DFT results

Q: What does r2SCAN give for Au1 Pt4 Ru1 (Amm2)?
A: The volume per atom is 15.4 Å³/atom.

Task: estimate the PBEsol+SOC result for NiAs-type SnCu (P6$_{3}$/mmc).
Answer: electronic density of states near the Fermi level (within about 0.4 eV) 0.330 states/eV per atom

Task: estimate the PBEsol result for MgSiAsP (P-4) (2 + 2 superlattice).
Answer: enthalpy of formation -0.35 eV atom⁻¹

Task: estimate the r2SCAN result for Ge1 Ni1 Si1 (P4/mmm) (2:2 superlattice).
Answer: D$_{calc}$ 6.227 g/cm3, mean NN distance 2.374 angstrom, length of lattice vector a 3.898 angstrom, c-axis lattice parameter 11.19 angstrom, mean bond length at the Si site for 4-fold coordination 2.330 angstrom and mean bond length at the Ge site for 4-fold coordination 2.472 angstrom

Q: What does PBEsol give for As2 Ca2 Eu1 Mg2 P2 Sr1 (Cm) (1:1 superlattice)?
A: The net magnetization is 0.70 Bohr magnetons per atom.

Q: What does MACE-MPA-0 (machine-learned potential) give for O3 Sr2 V1 (P$\bar{3}$m1) (remark: not the ground state)?
A: The incompressibility is 109 GPa.

Q: What does r²SCAN+rVV10 give for Co2 Fe1 Ir4 Mn1 (Pmmm) (1:1 superlattice) (remark: doubtful)?
A: The volume per atom is 12.7 Å³/atom.

Q: What does MACE-MPA-0 (machine-learned potential) give for Cu1 Ni1 Rh8 (P4/nmm) (2:2 superlattice)?
A: The modulus of rigidity (Hill average) is 114.7 GPa, the aggregate Young's modulus Y (VRH) is 296.8 GPa, the Hill-averaged Poisson ratio is 0.294, the longitudinal sound speed in the polycrystalline material is 5.853 km s⁻¹, the transverse acoustic velocity v$_{T}$ in polycrystalline form is 3.162 km s⁻¹ and the Debye temperature from elastic constants is 439.2 K.